DFT results

B2 RhSi, wavelength: 633, thickness: 10; PBEsol, for the best-conducting or the mean polarisation; lowest plasmon energy for the most conductive or the average polarisation: 20.77 eV